Simulation summary

At the r²SCAN+rVV10 level, polar orthorhombic (Pca21) ZrO2 with Ta on 12.5% of the cation sites and compensating vacancies on 3.12% of the cation sites (stress-free, one quasi-random Zr27Ta4O64 cell) shows a Q$_{Bader}$(Ta), mean of 3.04 e, a Q$_{Bader}$(Zr), mean of 2.69 e and a Q$_{Bader}$(O), mean of -1.32 e.